Computed values

- TlInZnSiTe4 (space group I222): HSE06 (remark: doubtful: the cell and its end members may not have kept one structure) mixing enthalpy with respect to I-42m Tl2ZnSiTe4 and I-42m In2ZnSiTe4 1.252 meV per atom